DFT results

[PW6B95-D3(BJ)//ωB97X-D3(BJ)] NbI5 + Si2H6 → NbHI4 + SiH3SiH2I (gas-phase ligand exchange) (remark: not checked against measurements): enthalpy change from reactants to products at 298 K = 12.4 kJ/mol
[ωB97M-V//PBE0-D3(BJ)] gas-phase reaction PtMe2(cod) + H2O → PtMe(OH)(cod) + CH4, cod: 1,5-cyclooctadiene (remark: not checked against measurements): reaction enthalpy change, ΔH_rxn (298 K) = -24.5 kJ/mol, ΔG (298 K, 1 bar) = -22 kJ/mol, ΔG (500 K, 1 bar) = -19 kJ/mol, ΔG (700 K, 1 bar) = -17 kJ/mol
[rev-vdW-DF2//PBE0-D3(BJ)] the gas-phase reaction cyclo[CH(CH3)CH2CH2CH2CH2CH2] → cyclo[CH2CH2CH2CH2CH2CH] + CH3: molar enthalpy of reaction at 298 K = 362.0 kJ/mol
[PBE0-D3(BJ)//ωB97X-D3(BJ)] the gas-phase silylation Ir(acac)(CO)2 + SiH4 → Ir(SiH3)(CO)2 + Hacac, Hacac: acetylacetone (enol), acac: acetylacetonate (remark: not checked against measurements): enthalpy change from reactants to products at 298 K = 120.1 kJ/mol
[r2SCAN-D4//ωB97X-D3(BJ)] gas-phase reaction of Pt(CH3)2(CO) with SiH4 giving the oxidative-addition product PtH(SiH3)(CH3)2(CO) (remark: the same calculation in ωB97M-V missed its lab check on transition metals' reaction enthalpies; the bond is only partly broken in the product): enthalpy change from reactants to products at 298 K = -83.4 kJ/mol
[PBE0-D3(BJ)//ωB97X-D3(BJ)] SiH2I2 + BH3 → SiH3I + BH2I (gas-phase ligand exchange) (remark: not checked against measurements): enthalpy change from reactants to products at 298 K = 1.3 kJ/mol
[CCSD(T)//PBE0-D3(BJ)] gas-phase reaction TaI4 → TaI3 + I (remark: not checked against measurements): molar enthalpy of reaction at 298 K = 302.4 kJ/mol
[CCSD(T)//ωB97X-D3(BJ)] abstraction RhCl3(g) + SiH3(g) → RhCl2(g) + SiH3Cl(g) (remark: the same calculation in ωB97M-V missed its lab check on transition metals' reaction enthalpies; a ground state's spin is unsure; a large T1 diagnostic): enthalpy change from reactants to products at 298 K = -251.7 kJ/mol
[r2SCAN+rVV10//PBE0-D3(BJ)] the gas-phase reaction RuCl3 → RuCl2 + Cl (remark: not checked against measurements; spin-orbit coupling is treated only roughly): molar enthalpy of reaction at 298 K = 280.3 kJ/mol
[RPBE//PBE0-D3(BJ)] gas-phase reaction Al(CH3CH(CH2)CH3)2(hfac) → Al(CH3CH(CH2)CH3)(hfac) + CH3CH(CH2)CH3, hfac: hexafluoroacetylacetonate (remark: not checked against measurements): molar enthalpy of reaction at 298 K = 181.8 kJ/mol
[ωB97M(2)//PBE0-D3(BJ)] the gas-phase reaction SiH3(NSi2H6) + HF → SiH3F + disilazane, NSi2H6: disilylamido (remark: not checked against measurements): reaction enthalpy change, ΔH_rxn (298 K) = -64.9 kJ/mol
[ωB97M-V//PBE0-D3(BJ)] gas-phase reaction SnCl3(OiPr) → SnHCl3 + Me2CO (remark: not checked against measurements): reaction enthalpy change, ΔH_rxn (298 K) = 68.6 kJ/mol, ΔG (298 K, 1 bar) = 17 kJ/mol, ΔG (500 K, 1 bar) = -20 kJ/mol, ΔG (700 K, 1 bar) = -56 kJ/mol
[PBE0-D3(BJ)] gas-phase reaction WOCl4 + HF → WOFCl3 + HCl: reaction enthalpy change, ΔH_rxn (298 K) = -14.5 kJ/mol, reaction entropy at a temperature of 298 K and a pressure of 1 bar = 14 J/(mol K)
[PW6B95-D3(BJ)//ωB97X-D3(BJ)] abstraction WBr5(g) + CH3(g) → WBr4(g) + CH3Br(g) (remark: the same calculation in ωB97M-V missed its lab check on transition metals' reaction enthalpies; strong spin-orbit coupling is left out): enthalpy change from reactants to products at 298 K = -108.4 kJ/mol
[ωB97M-V//PBE0-D3(BJ)] the gas-phase reaction WO2I2 + NH3 → WO2I(NH2) + HI (remark: not checked against measurements): reaction enthalpy change, ΔH_rxn (298 K) = 23.2 kJ/mol, ΔG (298 K, 1 bar) = 23 kJ/mol, ΔG (500 K, 1 bar) = 21 kJ/mol, ΔG (700 K, 1 bar) = 18 kJ/mol
[ωB97M-V//PBE0-D3(BJ)] gas-phase reaction MeCpH → cyclo[C(CH2)CHCHCHCH] + H2, MeCpH: 1-methylcyclopentadiene (remark: not checked against measurements): molar enthalpy of reaction at 298 K = 127.3 kJ/mol